| Compound | Symmetry | Case | Theory | Remark | Result |
|---|---|---|---|---|---|
| CoVS2Br2 | - | sheet, +0.75% biaxial strain in its plane | LDA | - | mean nearest-neighbor separation 2.309 Å; geometric thickness (center to center of the outermost atoms) 5.618 Å; shortest V nearest-neighbour distance 2.345 Å; first-shell V bond distance (max.) 2.478 Å |
| Rb2MnCoF6 | P4/mmm | - | PBE+U | - | ΔEf -2.84 eV per atom |
| Ti2Ge2TeO | P4mm | - | MACE-MPA-0 (machine-learned potential) | without LO-TO splitting | top zone-centre optical mode 395 cm^-1 |
| ordered In0.5Ga0.5S | P3m1 | - | LDA | - | calculated E_gap 0.84 eV |